Simulation summary

1. (10-17) rhombohedral Ca₂PF surface (No. 166): DFT (r2SCAN) ionisation energy 3.90 eV
2. (001) Ruddlesden–Popper Sr₃Ti₂O₇ surface: DFT (r2SCAN) ionisation energy 4.03 eV